Within GGA-PBEsol, the (100) surface of Cs4RhO4 (No. 87) (17.2 Å film) (remark: not the ground state) is found to have an electron affinity of 1.51 eV.